DFT results

Sr3Ag3Sn (C2/m)
functional: DFT (r2SCAN)
average QTAIM atomic volume of Sr: 23.0 Å^3
average QTAIM atomic volume of Ag: 36.9 Å^3
average QTAIM atomic volume of Sn: 39.5 Å^3

NaTlF4 (P3_121)
functional: DFT (r2SCAN)
ΔE(VB1–VB2): 0.00 eV

WPd6Au (P4/mmm)
functional: DFT (r2SCAN)
Drude plasma frequency: 3.31 eV
rms Fermi velocity ⟨v_F²⟩^(1/2): 4.40 ×10⁵ m/s
ρ·λ: 22.4 ×10⁻¹⁶ Ω m²
plasma frequency along the direction where it is lowest: 1.66 eV
maximum Drude plasma frequency: 3.88 eV
ρλ product along the best axis: 16.5 ×10⁻¹⁶ Ω m²

Ta2Fe6B (I4/mmm)
functional: DFT (r2SCAN)
density of states at the Fermi energy: 0.72 per eV per atom

Ca2NiN2 (C2/m)
functional: DFT (r2SCAN)
slope of ln(magnetic moment) vs. ln(volume): 1.18
bulk modulus B: 78.0 GPa

Rb3Na(CO3)2 (P-3m1)
functional: r2SCAN shifted to the HSE06 gap
direct-transition absorption onset at α = 1 × 10⁴ cm⁻¹: 6.61 eV
theoretical E_onset − Eg: 1.49 eV
direct-transition absorption onset at α = 10 × 10⁴ cm⁻¹: 8.09 eV
direct absorption coefficient at 589 nm: 0.00 per μm
maximum theoretical PV efficiency for a 0.5-micrometer-thick absorber (direct absorption only): 0.0 %

La2NiPdGe4 (Amm2)
functional: DFT (r2SCAN)
Drude plasma frequency: 4.13 eV
rms Fermi velocity ⟨v_F²⟩^(1/2): 5.58 ×10⁵ m/s
ρ·λ: 17.0 ×10⁻¹⁶ Ω m²
plasma frequency along the direction where it is lowest: 2.83 eV
maximum Drude plasma frequency: 4.65 eV
ρλ product along the best axis: 13.3 ×10⁻¹⁶ Ω m²

Y4RhIn (F-43m)
functional: DFT (r2SCAN)
number of electrons in occupied 4d states per Y atom: 2.0
occupied Y 4d band centre relative to EF: -1.55 eV
number of electrons in occupied 4d states per Rh atom: 8.4
occupied Rh 4d band centre relative to EF: -2.65 eV
number of electrons in occupied 5s states per In atom: 1.1
occupied In 5s band centre relative to EF: -5.75 eV